Within MACE-MPA-0 (machine-learned potential), lithium indium oxide (LiInO2) (R-3m) is found to have a formation energy of -1.75 eV/atom.

HfTi2GeO8 (Pmmm) was studied in DFT-PBE, where its formation energy equals -2.77 eV/atom.

Within DFT-PBE, zirconium tungsten nitride (ZrWN2) (P-3m1) is found to have a formation energy of -0.77 eV/atom.

SrCrAlO4 (C2) was studied in PBE+U, where its formation energy equals -2.84 eV/atom.